Compound; System; Method; Remark; Result
Ge monovacancy in the vicinity of the Si0.75Ge0.25(001)/SiO2 interface with Si0.75Ge0.25 epitaxially strained to Si; 4.7 Å into the Si0.75Ge0.25 from interface 2, at a site bonded to 1 Ge + 3 Si; hybrid DFT (HSE06); one site in one model; "net spin moment, q = 0 0.00 μB; shortest distance between neighbouring atoms across the vacancy, Si-Ge, charge state 0 2.88 Å"
C vacancy near the interface of nitrided SiO2 on the polar faces of 4H-SiC; 5.8 Å into the 4H-SiC from interface 2, the C face, (000-1), of 4H-SiC against nitrided SiO2, at a site bonded to 4 Si; hybrid DFT (HSE06); one site in one model; "net spin moment, q = -1 1 μB; shortest Si-Si distance across the vacancy in charge state -1 2.54 Å; Hirshfeld spin on the main spin-bearing atom, Si, q = -1 0.22 μB"
Al2SiO5/GaN(0001) interface with a nearby oxygen vacancy; 1.5 Å into the amorphous Al2SiO5 from interface 2, the N face, (000-1), of GaN against Al2SiO5, at a site bonded to 2 Al + 1 Si; hybrid DFT (HSE06); one site in one model; "net spin moment, q = +1 1 μB; shortest distance between neighbouring atoms across the vacancy, Si-Al, charge state +1 2.85 Å; Hirshfeld spin on the main spin-bearing atom, Si, q = +1 0.34 μB"
substitutional C on an O site with added H near the amorphous HfO2/amorphous InGaZnO4 interface; 3.1 Å into the amorphous InGaZnO4 from interface 1; hybrid DFT (HSE06); "one site in one model; the passivant doesn't stay bonded at the defect; its depth differs with its charge"; net spin moment, q = +7 0.00 μB
interstitial O near the orthorhombic Hf0.5Zr0.5O2(100)/amorphous SiO2 interface; 0.4 Å into the orthorhombic Hf0.5Zr0.5O2 from interface 2, bonded to 1 Hf + 1 Si + 1 Zr at charge +2, bonded to 1 Hf + 1 Si + 1 Zr at charge -2; hybrid DFT (HSE06); "one site in one model; the defect moves or rebonds away from this site"; "net spin moment, q = +1 1 μB; length of the shortest bond formed by the O atom, with Si, charge state +1 1.632 Å; IAO atomic charge of O for the defect in charge state +1 -0.86 e; Hirshfeld spin on the main spin-bearing atom, O, q = +1 0.59 μB"
N vacancy with added H and F near the interface of Si3N4 on the polar faces of GaN; 1.2 Å into the amorphous Si3N4 from interface 1, the Ga face, (0001), of GaN against Si3N4; hybrid DFT (HSE06); one site in one model; net spin moment, q = +3 0.00 μB
a Se vacancy with added Cl near the interface of amorphous HfO2 on monolayer WSe2; 1.6 Å into the monolayer WSe2 from interface 1; HSE06+D3(BJ); one site in one model; "net spin moment, q = +1 0.00 μB; length of the shortest bond formed by the Cl atom, with W, charge state +1 2.459 Å; IAO atomic charge of Cl for the defect in charge state +1 -0.07 e"
interstitial O near the interfaces of the Hf0.5Zr0.5O2/SiO2/Si(001) structure; 0.7 Å into the amorphous SiO2 from interface 2, the first interface of SiO2 with Hf0.5Zr0.5O2, bonded to 1 Hf + 2 Zr at charge 0, bonded to 1 Hf + 2 Si at charge -2; hybrid DFT (HSE06); "one site in one model; the defect moves or rebonds away from this site"; "net spin moment, q = 0 0.00 μB; length of the shortest bond formed by the O atom, with Hf, charge state 0 2.031 Å; IAO atomic charge of O for the defect in charge state 0 -0.78 e"
an N vacancy with added F near the interface of pseudomorphic Al0.25Ga0.75N on GaN(0001); 1.6 Å into the Al0.25Ga0.75N from interface 2, the N face, (000-1), of GaN against Al0.25Ga0.75N; hybrid DFT (HSE06); one site in one model; "net spin moment, q = +2 0.00 μB; length of the shortest bond formed by the F atom, with Al, charge state +2 1.875 Å; IAO atomic charge of F for the defect in charge state +2 -0.46 e"
V_O + 2F defect close to the orthorhombic HfO2(100)/amorphous SiO2 interface; 0.3 Å into the orthorhombic HfO2 from interface 1; hybrid DFT (HSE06); one site in one model; net spin moment, q = 0 0.00 μB
magnesium on the gallium site near the interface of a-Al2O3 on a-InGaZnO4; 0.2 Å into the amorphous InGaZnO4 from interface 2, at a site bonded to 5 O; hybrid DFT (HSE06); one site in one model; "net spin moment, q = 0 1 μB; length of the shortest bond formed by the Mg atom, with O, charge state 0 1.960 Å; IAO atomic charge of Mg for the defect in charge state 0 1.68 e; Hirshfeld spin on the main spin-bearing atom, O, q = 0 0.52 μB"
a Si vacancy near the interface of SiO2 on Si(111); 4.7 Å into the Si from interface 2, at a site bonded to 4 Si; hybrid DFT (HSE06); one site in one model; "net spin moment, q = -1 1 μB; shortest Si-Si distance across the vacancy in charge state -1 2.61 Å; Hirshfeld spin on the main spin-bearing atom, Si, q = -1 0.24 μB"